Computed values

Gold replacing hafnium in monoclinic HfO₂ (total magnetic moment 1 μB for q = 0 and 0 μB for q = -1) was studied in DD-r2SCAN (remark: one charge is never the lowest (negative U); such values missed their lab check), where its relaxation energy (charge 0, from the geometry of charge -1) equals 1.31 eV, its Huang Rhys factor (charge 0, from the geometry of charge -1) equals 41, its effective phonon energy (charge 0, along the 0/-1 configuration coordinate) equals 27 meV, its relaxation energy (charge -1, from the geometry of charge 0) equals 1.49 eV, its Huang Rhys factor (charge -1, from the geometry of charge 0) equals 44 and its effective phonon energy (charge -1, along the 0/-1 configuration coordinate) equals 30 meV. A sodium interstitial defect in alpha-quartz SiO₂ in P3₂21 (μ_tot(q = 0) = 1 μB, μ_tot(q = -1) = 0 μB, q = 0 in a metastable atomic configuration) was studied in DD-r2SCAN (remark: one charge is never the lowest (negative U); such values missed their lab check), where its relaxation energy (charge 0, from the geometry of charge -1) equals 3.03 eV, its Huang Rhys factor (charge 0, from the geometry of charge -1) equals 130, its effective phonon energy (charge 0, along the 0/-1 configuration coordinate) equals 21 meV, its relaxation energy (charge -1, from the geometry of charge 0) equals 2.46 eV, its Huang Rhys factor (charge -1, from the geometry of charge 0) equals 78 and its effective phonon energy (charge -1, along the 0/-1 configuration coordinate) equals 28 meV. Substitutional nickel in Si (total magnetic moment 0 μB for q = 0 and 1 μB for q = -1) was studied in r2SCAN (remark: the spin is unsure; such values missed their lab check), where its relaxation energy (charge 0, from the geometry of charge -1) equals 0.11 eV, its Huang Rhys factor (charge 0, from the geometry of charge -1) equals 6.3, its effective phonon energy (charge 0, along the 0/-1 configuration coordinate) equals 17 meV, its relaxation energy (charge -1, from the geometry of charge 0) equals 0.12 eV, its Huang Rhys factor (charge -1, from the geometry of charge 0) equals 8.5 and its effective phonon energy (charge -1, along the 0/-1 configuration coordinate) equals 14 meV. A gold interstitial defect in 4H-SiC (μ_tot(q = +1) = 0 μB, μ_tot(q = 0) = 1 μB, q = +1 in a metastable atomic configuration) was studied in HSE06 (remark: one charge is never the lowest (negative U); such values missed their lab check), where its relaxation energy (charge +1, from the geometry of charge 0) equals 0.68 eV, its Huang Rhys factor (charge +1, from the geometry of charge 0) equals 28, its effective phonon energy (charge +1, along the +1/0 configuration coordinate) equals 22 meV, its relaxation energy (charge 0, from the geometry of charge +1) equals 0.71 eV, its Huang Rhys factor (charge 0, from the geometry of charge +1) equals 27 and its effective phonon energy (charge 0, along the +1/0 configuration coordinate) equals 23 meV. The nitrogen vacancy in beta-Si₃N₄ (N site in a shell of 3 Si, mean radius 1.73 Å, charge states +3 and +2 with net moments of 0 μB and 1 μB respectively) was studied in HISS (remark: one charge is never the lowest (negative U); such values missed their lab check), where its relaxation energy (charge +3, from the geometry of charge +2) equals 1.90 eV, its Huang Rhys factor (charge +3, from the geometry of charge +2) equals 57, its effective phonon energy (charge +3, along the +3/+2 configuration coordinate) equals 31 meV, its relaxation energy (charge +2, from the geometry of charge +3) equals 2.01 eV, its Huang Rhys factor (charge +2, from the geometry of charge +3) equals 49 and its effective phonon energy (charge +2, along the +3/+2 configuration coordinate) equals 38 meV. Zn on In's site in InGaZnO4 in P2/m (with its cations ordered, on the In site with 6 O neighbours at a mean 2.19 Å, net spin 1 μB at charge 0 and 0 μB at charge -1, in a metastable form at charge -1) was studied in HSE06 (remark: from an extrapolated curve; such values missed their lab check), where its relaxation energy (charge 0, from the geometry of charge -1) equals 0.56 eV and its Huang Rhys factor (charge 0, from the geometry of charge -1) equals 12. A vacancy of Al in wurtzite AlN in P63mc (net spin 1 μB at charge -2 and 0 μB at charge -3, in a metastable form at charge -2) was studied in DD-r2SCAN (remark: such values missed their lab check), where its relaxation energy (charge -2, from the geometry of charge -3) equals 0.82 eV, its Huang Rhys factor (charge -2, from the geometry of charge -3) equals 13, its effective phonon energy (charge -2, along the -2/-3 configuration coordinate) equals 55 meV, its relaxation energy (charge -3, from the geometry of charge -2) equals 0.89 eV, its Huang Rhys factor (charge -3, from the geometry of charge -2) equals 13 and its effective phonon energy (charge -3, along the -2/-3 configuration coordinate) equals 59 meV. The nitrogen vacancy neighboring lithium replacing gallium in GaN (total magnetic moment 0 μB for q = +1 and 1 μB for q = 0) was studied in DD-r2SCAN (remark: one charge is never the lowest (negative U); such values missed their lab check), where its relaxation energy (charge +1, from the geometry of charge 0) equals 0.96 eV, its Huang Rhys factor (charge +1, from the geometry of charge 0) equals 42, its effective phonon energy (charge +1, along the +1/0 configuration coordinate) equals 20 meV, its relaxation energy (charge 0, from the geometry of charge +1) equals 1.05 eV, its Huang Rhys factor (charge 0, from the geometry of charge +1) equals 42 and its effective phonon energy (charge 0, along the +1/0 configuration coordinate) equals 23 meV.